Calculated properties

Calculations on the reaction [CH3][N]1[Si]2[N]([CH3])[C]12[CH3]* → cyclo[C(CH3)N(CH3)SiN(CH3)]* on Ru(10-11) with harmonic transition-state theory on r²SCAN+rVV10//rev-vdW-DF2 (remark: the same calculation in rev-vdW-DF2 missed its lab check on barriers; a bond is so stretched that an adsorbate may be little more than its pieces; the barrier may be far too high, as the path may not begin at the reactant's lowest pose; further bonds break past the saddle) yield a log₁₀ of the forward rate constant kf (s⁻¹) at 200 °C of 6.7, a log₁₀ of the forward rate constant kf (s⁻¹) at 300 °C of 7.9 and a log₁₀ of the forward rate constant kf (s⁻¹) at 400 °C of 8.8.

Calculations on the reaction MoCp(CO)2(NO)* → Mo(cyclo[CCHCHCHCH])(CO)2(NO)* + H* on Mo(321) with harmonic transition-state theory on rev-vdW-DF2 (remark: this method missed its lab check on barriers; it probably has a faster way to split) yield a log₁₀ of the forward rate constant kf (s⁻¹) at 200 °C of 2.0, a log₁₀ of the forward rate constant kf (s⁻¹) at 300 °C of 3.9, a log₁₀ of the forward rate constant kf (s⁻¹) at 400 °C of 5.2, a log10 of the site-normalized backward rate constant in s⁻¹ at unit coverages, 300 °C of -2.4 and a log₁₀ of the surface reaction probability per collision from the gas phase at 300 °C of 0.0.